DFT results

Y6BiSe5 (C2/m) was studied in BEEF-vdW, where its density of states N(E) averaged over approximately EF ± 0.4 eV equals 0.483 states/eV per atom.